formula & symmetry & method & result \\
\hline
hexagonal VRh$_{3}$ & P6$_{3}$/mmc & DFT-r2SCAN & unscreened plasma energy of free electrons 5.16 eV; least unscreened plasma energy over polarisations 4.97 eV; lowest plasmon 9.78 eV; plasmonic quality −ε1/ε2 at 633 nm 0.01; sunlight absorbed by an opaque piece 30 %; daylight through a 10 nm film 5 % \\
VMn3Co4 & I4/mmm & DFT-r2SCAN & unscreened plasma energy of free electrons 2.46 eV; least unscreened plasma energy over polarisations 1.98 eV; lowest plasmon 15.70 eV; sunlight absorbed by an opaque piece 40 %; daylight through a 10 nm film 15 %; width of hyperbolic range 0.00 eV \\
tetragonal TiNbMo & I4mm & DFT-r2SCAN & unscreened plasma energy of free electrons 5.30 eV; least unscreened plasma energy over polarisations 3.77 eV; lowest plasmon 10.92 eV; plasmonic quality −ε1/ε2 at 633 nm 0.02; sunlight absorbed by an opaque piece 35 %; daylight through a 10 nm film 15 % \\
La4Mg3Co & P4/mmm & DFT-r2SCAN & unscreened plasma energy of free electrons 3.00 eV; least unscreened plasma energy over polarisations 2.28 eV; lowest plasmon 10.82 eV; plasmonic quality −ε1/ε2 at 633 nm 0.22; sunlight absorbed by an opaque piece 40 %; daylight through a 10 nm film 25 % \\
Th5Sb4As & R-3m & r2SCAN+rVV10 & unscreened plasma energy of free electrons 3.66 eV; least unscreened plasma energy over polarisations 3.30 eV; lowest plasmon 11.30 eV; sunlight absorbed by an opaque piece 55 %; daylight through a 10 nm film 53 %; width of hyperbolic range 0.00 eV \\
Sc3Cu4Ge4 & Immm & DFT-r2SCAN & unscreened plasma energy of free electrons 3.13 eV; least unscreened plasma energy over polarisations 2.37 eV; lowest plasmon 16.28 eV; sunlight absorbed by an opaque piece 49 %; daylight through a 10 nm film 21 %; width of hyperbolic range 0.00 eV \\
orthorhombic Mg$_{2}$Ag$_{7}$InSb$_{2}$ & Cmmm & DFT-r2SCAN & unscreened plasma energy of free electrons 4.05 eV; least unscreened plasma energy over polarisations 3.26 eV; lowest plasmon 10.55 eV; plasmonic quality −ε1/ε2 at 633 nm 0.33; sunlight absorbed by an opaque piece 36 %; daylight through a 10 nm film 24 % \\
orthorhombic Sc$_{4}$PtZn$_{3}$ & Pmmm & DFT-r2SCAN & unscreened plasma energy of free electrons 3.82 eV; least unscreened plasma energy over polarisations 3.00 eV; lowest plasmon 13.27 eV; plasmonic quality −ε1/ε2 at 633 nm 0.09; sunlight absorbed by an opaque piece 45 %; daylight through a 10 nm film 33 % \\
LaYAg2As4 & P4mm & DFT-r2SCAN & unscreened plasma energy of free electrons 4.86 eV; least unscreened plasma energy over polarisations 0.83 eV; lowest plasmon 14.42 eV; sunlight absorbed by an opaque piece 48 %; daylight through a 10 nm film 35 %; width of hyperbolic range 1.10 eV \\
hexagonal Ag$_{2}$GaAl$_{3}$ & P6$_{3}$/mmc & DFT-r2SCAN & unscreened plasma energy of free electrons 6.65 eV; least unscreened plasma energy over polarisations 5.04 eV; lowest plasmon 13.56 eV; plasmonic quality −ε1/ε2 at 633 nm 1.1; sunlight absorbed by an opaque piece 18 %; daylight through a 10 nm film 11 % \\
tetragonal MgCu$_{5}$Ga$_{2}$ & P4/mmm & DFT-r2SCAN & unscreened plasma energy of free electrons 8.12 eV; least unscreened plasma energy over polarisations 7.73 eV; lowest plasmon 14.16 eV; plasmonic quality −ε1/ε2 at 633 nm 0.49; sunlight absorbed by an opaque piece 26 %; daylight through a 10 nm film 40 % \\
Ti3Nb3Ge4 & Amm2 & DFT-r2SCAN & unscreened plasma energy of free electrons 2.83 eV; least unscreened plasma energy over polarisations 2.68 eV; lowest plasmon 19.17 eV; sunlight absorbed by an opaque piece 45 %; daylight through a 10 nm film 24 %; width of hyperbolic range 0.00 eV \\